First-principles data

Sb in Rh at 770 °C and −1.5 GPa by PBEsol energies in the five-frequency model (remark: positive pressure is hydrostatic tension) → activation energy Q for solute diffusion 3.76 eV
ReTeSe in P-1 by r2SCAN+rVV10 → crystal density 9.20 g/cm^3, cohesive energy Ec 4.69 eV/atom
Th-Al compound ThAl4 in I4/mmm by r²SCAN → volume per atom 20.3 A^3/atom
SnAs2O7 in R-3 by r2SCAN+rVV10 → volume per atom 15.1 A^3/atom
TmAlO3 in P63/mmc by r²SCAN → crystal density 7.16 g/cm^3
Cu on Pd(100) at −2% strain, at 290 K and 0.001 ML/s by PBE hop and exchange barriers with kinetic Monte Carlo → fraction of atoms incorporated into the seed layer by exchange 0.0 %
ZnS–ZnSe alloy (50% ZnSe) doped with N to 10^17.25 cm⁻³ and grown at 1000 °C, anion share 0 and a hydrogen partial pressure of 10^0 bar by our DFT code (r2SCAN) (remark: hydrogen from H2 or its compound with the anion, whichever gives it the lower chemical potential) → base-10 logarithm of the hole concentration per cm³ 17.02, log10 dopant solubility [cm^-3] 19.55, supersaturation (μ − μ_sat) -0.785 eV
ZrCl2 in R-3m by HSE06+D3 → net magnetization 0.00 μB per atom
Os(0001) (ε = −1.5%, T = 25 °C, p = 10 Pa) by our DFT code (PBE) (remark: counted from water less hydrogen) → ΔE(O*) 0.01 eV
lithium cyanide in Pnma by r2SCAN+rVV10 → net magnetization 0.00 μB per atom
Sr-doped Cu2O (10^16.6 cm⁻³) grown at 620 °C with an anion share of 0.8 by VASP (PBEsol with hybrid band edges) → log10 of the compensating charge concentration in cm⁻³ 18.14
Co2HfSiC in Cmcm by r²SCAN → net magnetization 0.00 μB per atom
Tm-Cu-Al compound Tm6Cu16Al7 in Fm-3m, H interstitial defect by r²SCAN (remark: 4f moments left out) → binding energy of an extra hydrogen atom to the host lattice 1.24 eV, excess volume of the cell with one added H atom over the pristine cell -2.6 Å³, net spin moment change of the simulation cell after inserting one hydrogen atom 0.00 μ_B
rubidium hexafluorozirconate in P-3m1 by r²SCAN → heat of formation -3.68 eV/atom
Pa3Np in Pm-3m, (100) surface by PBE → γ_surf 1.62 J/m^2
ZrO2 with 4-fold coordinated fluorine next to germanium and strontium for Δμ(O) = −1.7 eV by our DFT code (r2SCAN, Freysoldt) → thermal ionization energy of the first trapped electron 0.720 eV, optical ionisation energy of the first captured electron 2.24 eV